Calculated properties

| crystal | symmetry | method | result |
|---|---|---|---|
| C4H6Mn2O6 | P21/c | r2SCAN+U+rVV10 | mean atoms-in-molecules (AIM) charge on Mn 1.59 e; mean atoms-in-molecules (AIM) charge on H 0.21 e; mean atoms-in-molecules (AIM) charge on C 0.86 e; mean atoms-in-molecules (AIM) charge on O -1.32 e |
| Ag6ClF5 | C2/m | r²SCAN | mean atoms-in-molecules (AIM) charge on Ag 0.72 e; mean atoms-in-molecules (AIM) charge on Cl -0.56 e; mean atoms-in-molecules (AIM) charge on F -0.75 e |
| ScRuP | P-62m | r²SCAN | mean atoms-in-molecules (AIM) charge on Sc 1.61 e; mean atoms-in-molecules (AIM) charge on Ru -0.48 e; mean atoms-in-molecules (AIM) charge on P -1.13 e |
| CaPb3Cl4F4 | P4mm | r²SCAN | mean atoms-in-molecules (AIM) charge on Ca 1.69 e; mean atoms-in-molecules (AIM) charge on Pb 1.50 e; mean atoms-in-molecules (AIM) charge on Cl -0.74 e; mean atoms-in-molecules (AIM) charge on F -0.81 e |
| ScY2CaAs4 | P2/m | r²SCAN | mean atoms-in-molecules (AIM) charge on Ca 1.40 e; mean atoms-in-molecules (AIM) charge on Y 1.81 e; mean atoms-in-molecules (AIM) charge on Sc 1.71 e; mean atoms-in-molecules (AIM) charge on As -1.68 e |
| RuZrCa2O6 | P2_1/c | r²SCAN | mean atoms-in-molecules (AIM) charge on Ca 1.60 e; mean atoms-in-molecules (AIM) charge on Zr 2.60 e; mean atoms-in-molecules (AIM) charge on Ru 1.88 e; mean atoms-in-molecules (AIM) charge on O -1.28 e |
| Be2CeKH8 | R-3m | r²SCAN | mean atoms-in-molecules (AIM) charge on K 0.84 e; mean atoms-in-molecules (AIM) charge on Ce 1.95 e; mean atoms-in-molecules (AIM) charge on Be 1.62 e; mean atoms-in-molecules (AIM) charge on H -0.75 e |
| Mn2GdGe2 | I4/mmm | r²SCAN | mean atoms-in-molecules (AIM) charge on Gd 1.56 e; mean atoms-in-molecules (AIM) charge on Mn 0.42 e; mean atoms-in-molecules (AIM) charge on Ge -1.20 e |
| SnTmGe | Cmcm | r²SCAN | mean atoms-in-molecules (AIM) charge on Tm 1.52 e; mean atoms-in-molecules (AIM) charge on Sn -0.50 e; mean atoms-in-molecules (AIM) charge on Ge -1.03 e |
| Mg4PtAu3 | P4/mmm | r²SCAN | mean atoms-in-molecules (AIM) charge on Mg 1.62 e; mean atoms-in-molecules (AIM) charge on Pt -1.83 e; mean atoms-in-molecules (AIM) charge on Au -1.56 e |
| Co4Fe3Ti | Pmmm | r²SCAN | mean atoms-in-molecules (AIM) charge on Ti 1.31 e; mean atoms-in-molecules (AIM) charge on Fe 0.23 e; mean atoms-in-molecules (AIM) charge on Co -0.50 e |
| In5FeHf | P4/mmm | r²SCAN | mean atoms-in-molecules (AIM) charge on Hf 1.18 e; mean atoms-in-molecules (AIM) charge on Fe -0.07 e; mean atoms-in-molecules (AIM) charge on In -0.22 e |
| Rb3CaHg2Br9 | P-3m1 | r2SCAN+rVV10 | mean atoms-in-molecules (AIM) charge on Rb 0.89 e; mean atoms-in-molecules (AIM) charge on Ca 1.53 e; mean atoms-in-molecules (AIM) charge on Hg 0.79 e; mean atoms-in-molecules (AIM) charge on Br -0.64 e |
| BaZrI6O18 | P-1 | r²SCAN | mean atoms-in-molecules (AIM) charge on Ba 1.71 e; mean atoms-in-molecules (AIM) charge on Zr 2.76 e; mean atoms-in-molecules (AIM) charge on I 2.72 e; mean atoms-in-molecules (AIM) charge on O -1.15 e |
| Sn3AgCa4 | P4/mmm | r²SCAN | mean atoms-in-molecules (AIM) charge on Ca 1.34 e; mean atoms-in-molecules (AIM) charge on Ag -0.99 e; mean atoms-in-molecules (AIM) charge on Sn -1.45 e |
| Cr3MnNi12 | P4/mmm | r²SCAN | mean atoms-in-molecules (AIM) charge on Cr 0.84 e; mean atoms-in-molecules (AIM) charge on Mn 0.68 e; mean atoms-in-molecules (AIM) charge on Ni -0.27 e |
| W2HoLiO8 | P2/c | r²SCAN | mean atoms-in-molecules (AIM) charge on Li 0.92 e; mean atoms-in-molecules (AIM) charge on Ho 2.30 e; mean atoms-in-molecules (AIM) charge on W 3.10 e; mean atoms-in-molecules (AIM) charge on O -1.18 e |
| PtBa6As2N | P2_1/c | r2SCAN+rVV10 | mean atoms-in-molecules (AIM) charge on Ba 1.21 e; mean atoms-in-molecules (AIM) charge on Pt -1.65 e; mean atoms-in-molecules (AIM) charge on As -1.87 e; mean atoms-in-molecules (AIM) charge on N -1.84 e |
| BaNpO3 | Pm-3m | r2SCAN+U | mean atoms-in-molecules (AIM) charge on Ba 1.60 e; mean atoms-in-molecules (AIM) charge on Np 2.46 e; mean atoms-in-molecules (AIM) charge on O -1.35 e |
| Y6CoTe2 | Amm2 | r2SCAN+rVV10 | mean atoms-in-molecules (AIM) charge on Y 1.07 e; mean atoms-in-molecules (AIM) charge on Co -2.77 e; mean atoms-in-molecules (AIM) charge on Te -1.83 e |
| CoFe12Ge3 | Pm-3m | r²SCAN | mean atoms-in-molecules (AIM) charge on Fe 0.10 e; mean atoms-in-molecules (AIM) charge on Co -0.04 e; mean atoms-in-molecules (AIM) charge on Ge -0.40 e |
| Mg3NbPd4 | P4/mmm | r²SCAN | mean atoms-in-molecules (AIM) charge on Mg 1.57 e; mean atoms-in-molecules (AIM) charge on Nb 1.02 e; mean atoms-in-molecules (AIM) charge on Pd -1.44 e |
| VIrAl2 | P4/mmm | r²SCAN | mean atoms-in-molecules (AIM) charge on V 0.12 e; mean atoms-in-molecules (AIM) charge on Ir -2.81 e; mean atoms-in-molecules (AIM) charge on Al 1.35 e |
| Fe2BaGeN2 | P2_1/m | r²SCAN | mean atoms-in-molecules (AIM) charge on Ba 1.50 e; mean atoms-in-molecules (AIM) charge on Fe 0.65 e; mean atoms-in-molecules (AIM) charge on Ge -0.39 e; mean atoms-in-molecules (AIM) charge on N -1.20 e |
| Pt5IrTi6 | C2/m | r²SCAN | mean atoms-in-molecules (AIM) charge on Ti 1.43 e; mean atoms-in-molecules (AIM) charge on Ir -1.48 e; mean atoms-in-molecules (AIM) charge on Pt -1.42 e |
| In2MnSe2S2 | R3m | r2SCAN+rVV10 | mean atoms-in-molecules (AIM) charge on Mn 1.22 e; mean atoms-in-molecules (AIM) charge on In 1.26 e; mean atoms-in-molecules (AIM) charge on Se -0.85 e; mean atoms-in-molecules (AIM) charge on S -1.02 e |
| AlPtFeMn | F-43m | r²SCAN | mean atoms-in-molecules (AIM) charge on Mn 0.73 e; mean atoms-in-molecules (AIM) charge on Fe -0.21 e; mean atoms-in-molecules (AIM) charge on Pt -2.40 e; mean atoms-in-molecules (AIM) charge on Al 1.87 e |
| CrBiO4F | C2/m | r²SCAN | mean atoms-in-molecules (AIM) charge on Bi 2.23 e; mean atoms-in-molecules (AIM) charge on Cr 2.21 e; mean atoms-in-molecules (AIM) charge on O -0.93 e; mean atoms-in-molecules (AIM) charge on F -0.74 e |
| C14H8Cu2N14 | P2_1/c | r2SCAN+rVV10 | mean atoms-in-molecules (AIM) charge on Cu 1.26 e; mean atoms-in-molecules (AIM) charge on C 1.20 e; mean atoms-in-molecules (AIM) charge on N -1.42 e; mean atoms-in-molecules (AIM) charge on H 0.08 e |
| AuSr2N | Cmcm | r²SCAN | mean atoms-in-molecules (AIM) charge on Sr 1.39 e; mean atoms-in-molecules (AIM) charge on Au -0.86 e; mean atoms-in-molecules (AIM) charge on N -1.92 e |
| rubidium ozonide (RbO3) | P2_1/c | r²SCAN | mean atoms-in-molecules (AIM) charge on Rb 0.89 e; mean atoms-in-molecules (AIM) charge on O -0.30 e |
| Zr3Ge | I-4 | r²SCAN | mean atoms-in-molecules (AIM) charge on Zr 0.68 e; mean atoms-in-molecules (AIM) charge on Ge -2.05 e |